{"compound": "Hf0.8In0.2O1.9/GaN interface", "method": "r2SCAN meta-GGA", "remark": "a learned potential made the glass", "dielectric film density [g/cc]": 8.591, "ε_∞ of the gate dielectric": 4.115}
{"compound": "interface of Al0.1875Ga0.8125N with In0.1875Al0.5625Ga0.25N, coherently strained to (0001)-oriented GaN", "method": "HSE06 with spin–orbit coupling", "conduction band offset E_c(second layer) − E_c(first layer) [eV]": -0.102, "computed energy gap of the first layer [eV]": 3.572, "computed energy gap of the second layer [eV]": 3.516}
{"compound": "amorphous Ca0.6Ta0.4O1.6 on GaN", "method": "dielectric-dependent PBE0", "remark": "a learned potential made the glass", "computed electronic band gap of the insulating layer [eV]": 6.439}
{"compound": "P-3m1 CaMg2N2(0001) on P-3m1 CaMg2Sb2(0001)", "method": "r2SCAN+rVV10 with HSE06 band edges", "valence band offset E_v(film) − E_v(substrate) [eV]": -0.95, "conduction band offset E_c(film) − E_c(substrate) [eV]": 1.18}
{"compound": "BP (100) (F-43m)/BiF3 (010) (Pnma) interface", "method": "r2SCAN+rVV10 with HSE06 band edges", "valence band offset E_v(film) − E_v(substrate) [eV]": 4.70}
{"compound": "interface of Si0.6875Ge0.25Sn0.0625 with Si0.4375Ge0.5625, coherently strained to (110)-oriented Si", "method": "HSE06 with spin–orbit coupling", "conduction band offset E_c(second layer) − E_c(first layer) [eV]": 0.150, "valence band offset E_v(first layer) − E_v(second layer) [eV]": -0.097, "computed energy gap of the first layer [eV]": 0.586, "computed energy gap of the second layer [eV]": 0.640}
{"compound": "P6422 TaSi2(10-10) on C2/c Nb2O5(001)", "method": "r2SCAN+rVV10", "minimum interfacial distance [angstrom]": 1.74, "interface dipole (ID) [eV]": -1.27}
{"compound": "ZnTe (110) (F-43m)/CuI (110) (F-43m) interface", "method": "r2SCAN+rVV10 with dielectric-dependent hybrid r2SCAN band edges", "remark": "not checked against measurements", "valence band offset E_v(film) − E_v(substrate) [eV]": 0.11, "conduction band offset E_c(film) − E_c(substrate) [eV]": -0.53}
{"compound": "NbGe2 (10-10) (P6222)/Sc2Te3 (001) (Fddd) junction", "method": "r2SCAN+rVV10", "minimum interfacial distance [angstrom]": 2.72, "interface dipole (ID) [eV]": -0.79}
{"compound": "Mo3Sr/HfO2", "method": "r2SCAN meta-GGA", "remark": "a learned potential made the glass; this method failed a lab check: effective work function on HfO₂", "Φ_m,eff [eV]": 3.241}
{"compound": "BeTe (110) (F-43m)/AgInS2 (110) (I-42d) junction", "method": "r2SCAN+rVV10", "work of separation per unit interface area [J/m^2]": 1.27, "minimum distance across the interface [angstrom]": 2.05, "interfacial dipole step Δ_dip [eV]": -0.07}
{"compound": "NbMoS4 (2L)", "method": "r2SCAN+rVV10", "out-of-plane interlayer force constant per unit area [GPa/nm]": 85.5, "shear stiffness [GPa/nm]": 22.8, "vertical gap between the layers' outermost atomic centres [angstrom]": 2.946}
{"compound": "Ga (001) (Cmce)/CaSO4 (001) (Cmcm) junction", "method": "r2SCAN+rVV10", "remark": "this method failed a lab check: work of separation", "work of separation per unit area [J/m^2]": 0.27}
{"compound": "TbAs (100) (Fm-3m)/CoSi (100) (P213) junction", "method": "r2SCAN+rVV10", "work of separation per unit area [J/m^2]": 1.63, "minimum interfacial distance [angstrom]": 2.38, "contact potential difference Φ(film) − Φ(substrate) [eV]": -0.61}
{"compound": "P4/mmm NbRu(101) on Cmc21 WP2(010)", "method": "r2SCAN+rVV10", "work of separation per unit area [J/m^2]": 3.04, "minimum interfacial distance [angstrom]": 2.28, "contact potential difference Φ(film) − Φ(substrate) [eV]": -0.51}
{"compound": "Ga contact on Ge (001)", "method": "r2SCAN meta-GGA", "areal energy density of the interface [J/m^2]": 0.73}
{"compound": "Ta2Se contact on 3C-SiC (001)", "method": "r2SCAN meta-GGA", "areal energy density of the interface [J/m^2]": 1.04}
{"compound": "XeF4 (10-2) (P21/c)/SrMoO4 (001) (I41/a) junction", "method": "r2SCAN+rVV10", "work of separation per unit area [J/m^2]": 0.47, "minimum interfacial distance [angstrom]": 2.00, "interface dipole (ID) [eV]": 0.86}
{"compound": "In (101) bonded to LaPO4 (010)", "method": "r2SCAN+rVV10", "equilibrium interface separation d_eq [angstrom]": 2.40}
{"compound": "SrPd5 (10-10) (P6/mmm)/W (110) (Im-3m) junction", "method": "r2SCAN+rVV10", "work of separation per unit area [J/m^2]": 4.54, "minimum interfacial distance [angstrom]": 2.55, "contact potential difference Φ(film) − Φ(substrate) [eV]": 0.39}
{"compound": "interface of β-Al0.75Ga1.25O3 with β-Al1.25Ga0.75O3, coherently strained to (−201)-oriented β-Al1.5Ga0.5O3", "method": "a dielectric-dependent hybrid with spin–orbit coupling", "remark": "this method failed a lab check: barrier for holes", "valence band offset E_v(first layer) − E_v(second layer) [eV]": 0.155}
{"compound": "Sc0.6Sn0.4O1.7/GaN interface", "method": "r2SCAN with hybrid band edges", "remark": "a learned potential made the glass; this method failed a lab check: barrier for electrons", "ΔE_c (insulator minus the semiconductor) [eV]": 0.343}
{"compound": "interface of AlSb with GaAs0.125Sb0.875, coherently strained to (001)-oriented GaSb", "method": "HSE06 with spin–orbit coupling", "conduction band offset E_c(second layer) − E_c(first layer) [eV]": -0.592, "valence band offset E_v(first layer) − E_v(second layer) [eV]": -0.426, "computed energy gap of the first layer [eV]": 1.456, "computed energy gap of the second layer [eV]": 0.438}
{"compound": "Si3N4 (10-10) (P31c)/Mg2Si (110) (Fm-3m) junction", "method": "r2SCAN+rVV10", "work of separation per unit area [J/m^2]": 2.12, "minimum interfacial distance [angstrom]": 1.95, "interface dipole (ID) [eV]": 0.15}